{"formula": "Fe5V(PO4)6", "sg": "P1, #1", "xc": "r²SCAN+U", "mean Bader effective charge QB of Fe [e]": 1.96, "mean Bader effective charge QB of V [e]": 2.32, "mean Bader effective charge QB of P [e]": 3.90, "mean Bader effective charge QB of O [e]": -1.48}
{"formula": "LaMnAgSi2", "sg": "I-4m2, #119", "xc": "DFT (r2SCAN)", "mean Bader effective charge QB of La [e]": 1.51, "mean Bader effective charge QB of Mn [e]": 0.52, "mean Bader effective charge QB of Ag [e]": -0.54, "mean Bader effective charge QB of Si [e]": -0.75}
{"formula": "Ba4LaCrTi4O15", "sg": "Cmmm, #65", "xc": "r²SCAN+U", "mean Bader effective charge QB of Ba [e]": 1.57, "mean Bader effective charge QB of La [e]": 2.18, "mean Bader effective charge QB of Cr [e]": 1.88, "mean Bader effective charge QB of Ti [e]": 2.36, "mean Bader effective charge QB of O [e]": -1.32}
{"formula": "RbK(NH2)2", "sg": "Pm", "xc": "r²SCAN+rVV10", "mean Bader effective charge QB of Rb [e]": 0.81, "mean Bader effective charge QB of K [e]": 0.83, "mean Bader effective charge QB of N [e]": -1.34, "mean Bader effective charge QB of H [e]": 0.26}
{"formula": "Na6PtF12", "sg": "P-1, #2", "xc": "DFT (r2SCAN)", "mean Bader effective charge QB of Na [e]": 0.91, "mean Bader effective charge QB of Pt [e]": 2.02, "mean Bader effective charge QB of F [e]": -0.62}
{"formula": "C11H11N9O3", "sg": "P-1, #2", "xc": "r²SCAN+rVV10", "mean Bader effective charge QB of C [e]": 0.92, "mean Bader effective charge QB of H [e]": 0.26, "mean Bader effective charge QB of O [e]": -1.24, "mean Bader effective charge QB of N [e]": -1.03}
{"formula": "Gd3MgPdCd2Ga2", "sg": "Amm2, #38", "xc": "DFT (r2SCAN)", "mean Bader effective charge QB of Gd [e]": 1.42, "mean Bader effective charge QB of Mg [e]": 1.42, "mean Bader effective charge QB of Pd [e]": -1.63, "mean Bader effective charge QB of Cd [e]": -0.42, "mean Bader effective charge QB of Ga [e]": -1.60}
{"formula": "Rh3InGa2", "sg": "P4/mmm, #123", "xc": "DFT (r2SCAN)", "mean Bader effective charge QB of Rh [e]": -0.67, "mean Bader effective charge QB of In [e]": 0.64, "mean Bader effective charge QB of Ga [e]": 0.68}
{"formula": "La2OI3", "sg": "C2/m, #12", "xc": "r²SCAN+rVV10", "mean Bader effective charge QB of La [e]": 1.75, "mean Bader effective charge QB of O [e]": -1.39, "mean Bader effective charge QB of I [e]": -0.67}
{"formula": "SrMg5Cu2", "sg": "Immm", "xc": "DFT (r2SCAN)", "mean Bader effective charge QB of Sr [e]": 1.33, "mean Bader effective charge QB of Mg [e]": 1.05, "mean Bader effective charge QB of Cu [e]": -3.29}
{"formula": "Ti2MnIr2CuAl2", "sg": "P-4m2, #115", "xc": "DFT (r2SCAN)", "mean Bader effective charge QB of Ti [e]": 1.47, "mean Bader effective charge QB of Mn [e]": -0.44, "mean Bader effective charge QB of Ir [e]": -2.91, "mean Bader effective charge QB of Cu [e]": -0.55, "mean Bader effective charge QB of Al [e]": 1.93}
{"formula": "C14H11DyN2O11", "sg": "P-1", "xc": "r²SCAN+rVV10", "mean Bader effective charge QB of N [e]": -1.32, "mean Bader effective charge QB of H [e]": 0.45, "mean Bader effective charge QB of Dy [e]": 2.30, "mean Bader effective charge QB of C [e]": 0.66, "mean Bader effective charge QB of O [e]": -1.26}